Computed values

[SevenNet-0 (machine-learned potential)] Pt2AgSn4 [R-3m, no. 166], neutral Pt-on-Sn antisite defect (PtSn) (6-fold site), 28 atoms per supercell, pure elements as reference: defect formation energy = 0.77 eV
[HSE06+D3(BJ)] VMo2NbS8 [Cm, no. 8], neutral S-on-Mo antisite defect (S_Mo) (site 2 of 2), 24 atoms per supercell, pure elements as reference (remark: doubtful: it includes the strain energy of another functional's geometry): defect formation energy = 4.88 eV
[r2SCAN] Ca2RhZn3 [R-3m, no. 166], neutral Rh vacancy (VRh), 24 atoms per supercell, pure elements as reference: defect formation energy = 2.12 eV
[r2SCAN] Hf3Nb4C2N5 [Cm, no. 8], neutral N vacancy (VN) (site 3 of 5), 42 atoms per supercell, pure elements as reference (remark: doubtful): defect formation energy = 3.18 eV